Simulation summary

When kesterite Ag2ZnSiSe4 (under uniaxial strain of +1% in the [100] direction) is calculated with DFT (PBE), the total energy per atom referenced to zero strain is 0.259 meV/atom and the σ_uniaxial (tensile > 0) is 0.346 GPa.
When trigonal Al2CS (space group P3m1) is calculated with DFT (PBEsol), the lowest optical phonon frequency at Γ (imaginary shown as negative) is 143.9 cm⁻¹.
When a sheet of Ga2SeS (+1% biaxial strain in its plane) is calculated with DFT (PBE), the electron affinity χ is 4.11 eV.
When orthorhombic strontium zirconium silicide SrZrSi2 (space group Amm2) (-0.5% equibiaxial strain in (001)) is calculated with PET-OMat-S (machine-learned potential), the total energy per atom referenced to zero strain is 0.644 meV/atom and the avg. in-plane stress (+ = tension) is -0.849 GPa.
We ran HSE06@PBE on orthorhombic cadmium mercury zinc sulfide CdHg2Zn2S5 (space group Imm2) and found that its computed bandgap is 1.54 eV.
We ran DFT (PBE) on orthorhombic ordered Ga0.75Al0.25As (space group Amm2) (under uniaxial strain of -1.5% in the [001] direction) and found that its cell volume per atom is 23.7 A^3/atom.
We ran r2SCAN meta-GGA on orthorhombic TaW intermetallic (space group Cmmm) (remark: doubtful: it includes the strain energy of another functional's geometry) and found that its E_f is -0.05 eV per atom.
We ran DFT (PBE) on α-Ge3N4 (under uniaxial strain of +2% in the [0001] direction) and found that its unit cell dimension a is 8.259 angstrom, its c-axis lattice parameter is 6.120 angstrom, its D_calc is 5.033 g cm⁻³, its average nearest-neighbor distance is 1.855 angstrom, its shortest Ge nearest-neighbour distance is 1.848 angstrom and its longest Ge bond length in the first coordination shell is 1.878 angstrom. Experimentally, unstrained Ge3N4 (α, P31c) has a = 8.196, c = 5.93 Å and a density of 5.25 g/cm³.